Calculated properties

1. monoclinic HfO2 in P21/c, Sc on Hf's site next to interstitial Cu, net spin 1 μB at charge -1 and 0 μB at charge -2: HISS (remark: one charge is never the lowest (negative U); such values missed their lab check) relaxation energy (charge -1, from the geometry of charge -2) 1.06 eV, Huang Rhys factor (charge -1, from the geometry of charge -2) 29, effective phonon energy (charge -1, along the -1/-2 configuration coordinate) 31 meV, relaxation energy (charge -2, from the geometry of charge -1) 1.01 eV, Huang Rhys factor (charge -2, from the geometry of charge -1) 26, effective phonon energy (charge -2, along the -1/-2 configuration coordinate) 32 meV